Compound  System  Functional  Remark  Result
a regular Si-O bond near the interface of HfO2 on Si(001)  0.4 Å into the Si from interface 1, the upper (001) face of Si against HfO2, total charge 0, reaction: among the atoms of Si-O + HF, a step that breaks Si-O, Hf-O, O-Hf, O-H, Hf-F, Hf-O, O-Hf, Hf-O and Hf-F and forms Si-F, O-H, O-Hf, O-Hf, Hf-O, Hf-O and O-Hf  HSE06 + transition-state theory with a kT/h prefactor  one path at one site in one model; a more direct path may be much lower; may include a change elsewhere in the stack; not checked against measurements  order of magnitude, log10(k/s⁻¹), of the forward rate with zero-point vibrational energy correction at 125 °C -19.4; order of magnitude, log10(k/s⁻¹), of the forward rate with zero-point vibrational energy correction at 400 °C -6.0; decadic logarithm of the ZPVE-corrected rate constant of the reverse reaction in s⁻¹ at 125 °C 10.0; decadic logarithm of the ZPVE-corrected rate constant of the reverse reaction in s⁻¹ at 400 °C 11.4
•Ga≡N3 defect near the interface of SiO2 on polar-face Al0.25Ga0.75N  0.6 Å into the Al0.25Ga0.75N from interface 1, the metal face, (0001), of Al0.25Ga0.75N against SiO2, total charge 0, reaction: among the atoms of Ga-H + NH3, a step that breaks Ga-H, Ga-O and N-H and forms Al-N, Al-H, Ga-O and H-H  r2SCAN+rVV10 + transition-state theory with a kT/h prefactor  one path at one site in one model; a more direct path may be much lower; the H2 is bound to the site; not checked against measurements  order of magnitude, log10(k/s⁻¹), of the forward rate with zero-point vibrational energy correction at 125 °C -9.8; order of magnitude, log10(k/s⁻¹), of the forward rate with zero-point vibrational energy correction at 400 °C -0.3; decadic logarithm of the ZPVE-corrected rate constant of the reverse reaction in s⁻¹ at 125 °C 3.3; decadic logarithm of the ZPVE-corrected rate constant of the reverse reaction in s⁻¹ at 400 °C 7.5
regular Ge-O bond near the HfO2/Ge(001) interface  0.0 Å into the Ge from interface 1, the upper (001) face of Ge against HfO2, total charge 0, reaction: Ge-O + H2 → Ge-H + H-O  HISS + transition-state theory with a kT/h prefactor  one path at one site in one model; the bonds that change differ from those named; an end point may not be fully relaxed; the path dips below its start; not checked against measurements  order of magnitude, log10(k/s⁻¹), of the forward rate with zero-point vibrational energy correction at 125 °C -10.3; order of magnitude, log10(k/s⁻¹), of the forward rate with zero-point vibrational energy correction at 400 °C -0.6
regular Si–O bond near the SiO2/4H-SiC interface on the polar faces, model 3  0.2 Å into the amorphous SiO2 from interface 1, the Si face, (0001), of 4H-SiC against SiO2, total charge 0, reaction: Si-O + HF → Si-F + H-O  HISS + transition-state theory with a kT/h prefactor  one path at one site in one model; not checked against measurements  order of magnitude, log10(k/s⁻¹), of the forward rate with zero-point vibrational energy correction at 125 °C 2.5; order of magnitude, log10(k/s⁻¹), of the forward rate with zero-point vibrational energy correction at 400 °C 7.0; decadic logarithm of the ZPVE-corrected rate constant of the reverse reaction in s⁻¹ at 125 °C -8.2; decadic logarithm of the ZPVE-corrected rate constant of the reverse reaction in s⁻¹ at 400 °C 0.6
O dangling bond (backbond to one Si) near the SiO2/strained-Si0.5Ge0.5(001) interface, Si0.5Ge0.5 strained to Si  5.3 Å into the amorphous SiO2 from interface 1, total charge 0, reaction: O-H + H′2 → O-H′ + HH′  r2SCAN+rVV10 + transition-state theory with a kT/h prefactor  one path at one site in one model; the reactants have a lower arrangement; the same calculation in HSE06 missed its lab check  order of magnitude, log10(k/s⁻¹), of the forward rate with zero-point vibrational energy correction at 125 °C -21.0; order of magnitude, log10(k/s⁻¹), of the forward rate with zero-point vibrational energy correction at 400 °C -6.9
silicon dangling bond back-bonded to three silicon atoms near the interface of Al2O3 with Si(001)  0.5 Å into the Si from interface 2, the lower (001) face of Si against Al2O3, total charge 0, reaction: Si-H + H′2 → Si-H′ + HH′  RPBE + transition-state theory with a kT/h prefactor  one path at one site in one model; the same calculation in HSE06 missed its lab check  order of magnitude, log10(k/s⁻¹), of the forward rate with zero-point vibrational energy correction at 125 °C -17.1; order of magnitude, log10(k/s⁻¹), of the forward rate with zero-point vibrational energy correction at 400 °C -4.6; decadic logarithm of the ZPVE-corrected rate constant of the reverse reaction in s⁻¹ at 125 °C -16.0; decadic logarithm of the ZPVE-corrected rate constant of the reverse reaction in s⁻¹ at 400 °C -3.9
Si dangling bond (backed by two N and one O) near the interface of SiO2 on Si3N4  0.7 Å into the amorphous Si3N4 from interface 2, total charge +1, reaction: Si-H → bare Si + H on a nearby anion  r2SCAN + transition-state theory with a kT/h prefactor  one path at one site in one model; the reactants have a lower arrangement; not checked against measurements  order of magnitude, log10(k/s⁻¹), of the forward rate with zero-point vibrational energy correction at 125 °C -7.8; order of magnitude, log10(k/s⁻¹), of the forward rate with zero-point vibrational energy correction at 400 °C 0.9
O vacancy near the interface of SiO2 on Si0.75Ge0.25(110) strained to Si  0.1 Å into the Si0.75Ge0.25 from interface 1, total charge 0, reaction: Si-Si + H2 → Si-H + H-Si  HSE06 + transition-state theory with a kT/h prefactor  one path at one site in one model; not checked against measurements  order of magnitude, log10(k/s⁻¹), of the forward rate with zero-point vibrational energy correction at 125 °C -15.7; order of magnitude, log10(k/s⁻¹), of the forward rate with zero-point vibrational energy correction at 400 °C -3.8; decadic logarithm of the ZPVE-corrected rate constant of the reverse reaction in s⁻¹ at 125 °C -18.0; decadic logarithm of the ZPVE-corrected rate constant of the reverse reaction in s⁻¹ at 400 °C -5.1
regular Si-O bond near the interface of SiO2 on relaxed Si0.25Ge0.75(001)  0.4 Å into the Si0.25Ge0.75 from interface 1, total charge 0, reaction: Si-O + H2 → Si-H + H-O  HSE06 + transition-state theory with a kT/h prefactor  one path at one site in one model; not checked against measurements  order of magnitude, log10(k/s⁻¹), of the forward rate with zero-point vibrational energy correction at 125 °C -14.3; order of magnitude, log10(k/s⁻¹), of the forward rate with zero-point vibrational energy correction at 400 °C -2.9
dangling bond on an N atom bonded to two Ga and one Al, near Si3N4/polar-Al0.25Ga0.75N interfaces  0.8 Å into the Al0.25Ga0.75N from interface 2, the N face, (000-1), of Al0.25Ga0.75N against Si3N4, total charge 0, reaction: N-H → bare N + H on a nearby anion  HISS + transition-state theory with a kT/h prefactor  one path at one site in one model; not checked against measurements  order of magnitude, log10(k/s⁻¹), of the forward rate with zero-point vibrational energy correction at 125 °C -12.2; order of magnitude, log10(k/s⁻¹), of the forward rate with zero-point vibrational energy correction at 400 °C -1.7; decadic logarithm of the ZPVE-corrected rate constant of the reverse reaction in s⁻¹ at 125 °C -0.3; decadic logarithm of the ZPVE-corrected rate constant of the reverse reaction in s⁻¹ at 400 °C 5.3
a Si dangling bond (backed by two Si and one O) near the interface of SiO2 on Si(001)  1.2 Å into the Si from interface 1, total charge 0, reaction: Si-F + H2O → Si-OH + HF  r2SCAN+rVV10 + transition-state theory with a kT/h prefactor  one path at one site in one model; not checked against measurements  order of magnitude, log10(k/s⁻¹), of the forward rate with zero-point vibrational energy correction at 125 °C -4.5; order of magnitude, log10(k/s⁻¹), of the forward rate with zero-point vibrational energy correction at 400 °C 2.8; decadic logarithm of the ZPVE-corrected rate constant of the reverse reaction in s⁻¹ at 125 °C 0.3; decadic logarithm of the ZPVE-corrected rate constant of the reverse reaction in s⁻¹ at 400 °C 5.7
a Ge dangling bond (backed by three Ge) near the interface of GeO2 on Ge(001)  1.5 Å into the Ge from interface 2, total charge 0, reaction: Ge• + HF → Ge-F + H  HISS + transition-state theory with a kT/h prefactor  one path at one site in one model; the released atom ends up bonded, not free; not checked against measurements  order of magnitude, log10(k/s⁻¹), of the forward rate with zero-point vibrational energy correction at 125 °C -7.3; order of magnitude, log10(k/s⁻¹), of the forward rate with zero-point vibrational energy correction at 400 °C 1.2; decadic logarithm of the ZPVE-corrected rate constant of the reverse reaction in s⁻¹ at 125 °C 6.5; decadic logarithm of the ZPVE-corrected rate constant of the reverse reaction in s⁻¹ at 400 °C 9.4